Computed values

crystal	symmetry	system	theory	remark	result
alpha-quartz silica	No. 154	boron substitutional on silicon paired with a nitrogen substitutional on oxygen, lowest formation energy configuration for each q	r²SCAN	not checked against measurements	defect relaxation volume in charge state +1 at EF = E_VBM -20.0 Å³; relaxation volume in charge state +1 with the Fermi level at the conduction band minimum -5.1 Å³
zircon-type hafnium silicate	-	lanthanum substitutional on hafnium paired with a phosphorus substitutional on silicon, lowest formation energy configuration for each q	DD-r2SCAN	not checked against measurements	relaxation volume of the defect with charge 0 15.8 Å³; slope of the defect formation energy versus biaxial strain in the (001) plane (tensile positive) for charge state 0 -387 meV/%; lowest slope of formation energy vs. tensile strain among defect orientations, uniaxial stress along [100], charge 0 -185 meV/%; strain derivative of the defect formation energy for uniaxial stress along [100] (tensile strain positive), charge state 0, maximum over defect orientations -182 meV/%